{"formula": "orthorhombic Hf₃Zr₆O", "sg": "Cmc2₁", "case": "(130)-oriented surface", "xc": "r2SCAN meta-GGA", "surface energy [J m-2]": 1.92}
{"formula": "Heusler ScNi₂Sn", "case": "(221)-oriented surface, no spin", "xc": "r2SCAN meta-GGA", "remark": "perhaps lowered by a distortion", "surface energy [J m-2]": 1.53}